Calculated properties

Task: estimate the PBEsol on r2SCAN+rVV10 geometries result for (001)-oriented polar orthorhombic ZrO2 (space group Pca2_1) between short-circuited titanium-terminated TiN(111) electrodes (8 cation planes thick, rock-salt TiN strained to fit the film, abrupt single-domain model, polarization counted from cubic fluorite, with 1 O added for each outermost cation at its top interface, polarized away from the top interface) (remark: not checked against measurements; a band edge is near the Fermi level in r2SCAN+rVV10, so carriers may spill into the film in the reference capacitor; electrons in the film probably pin an interface's barrier in the reference capacitor).
Answer: change in the top electron barrier on going from the stoichiometric to the off-stoichiometric interface 0.42 eV

Task: estimate the PBEsol on r2SCAN geometries result for a Ca atom occupying a Ru lattice site in Al3Ru2 in I4/mmm, #139 (element-rich limits at μi = μi(pure element) or where a vacancy formation energy reaches zero, other compounds neglected) (remark: not checked against measurements).
Answer: dissolution energy of Ca from bulk Ca (Ru-rich) 3.31 eV and dissolution energy of Ca from bulk Ca (Al-rich) 1.64 eV